Simulation summary

DFT-LDA gives monoclinic Zn₃MgGe₄O₁₂ in C2 a computed bandgap of 2.21 eV. evGW0@r2SCAN gives ScAuGe in F-43m (+0.8% uniaxial strain along [111]) a computed bandgap of 0.38 eV. DD-PBE0 gives monoclinic SnSr₂O₂SeS in Cm a computed bandgap of 3.42 eV. r2SCAN meta-GGA predicts that tetragonal Li₂KRbSe₂ in P4mm (-1.5% isotropic strain within the (110) plane) has a computed bandgap of 3.11 eV.